[the study of a defect in HSE06 (with r²SCAN+rVV10's lattice and size correction)] ordered In0.5Ga0.5As0.5P0.5 (R3m, rhombohedral), Ti_In: E_C − E_D (HSE06) = 0.31 eV, HSE06 ionization energy of the deepest defect level, measured from the nearer band edge = 0.31 eV
[the study of a defect in HSE06 (with r²SCAN's lattice and size correction)] calcium-ferrite-type CaGa2O4 (Pnma, orthorhombic), Mg_Ga: E_C − E_D (HSE06) = 3.85 eV, acceptor transition level of the defect above the valence band maximum (HSE06) = 1.24 eV, HSE06 ionization energy of the deepest defect level, measured from the nearer band edge = 1.24 eV